First-principles data

Measurements on ZnSnP2 (chalcopyrite, I-42d) find a band gap of 1.45 eV (300 K, direct, undoped). We ran DFT-PBEsol on Hf substituting for Zn in chalcopyrite ZnSnP2 (space group I-42d) (1 in 8) (remark: doubtful: the moment doesn't fit the electron count, so bands are partly filled on this k-mesh) and found that its theoretical widest band gap in the vicinity of the Fermi level is 0.521 eV and its theoretical E<sub>gap</sub> (HOMO-LUMO) is 0.000 eV.
We ran DFT-PBEsol on a neutral Te vacancy in ZnAl2Se3Te (space group P1) (35-atom cell) and found that its theoretical widest band gap in the vicinity of the Fermi level is 1.877 eV and its theoretical E<sub>gap</sub> (HOMO-LUMO) is 1.877 eV.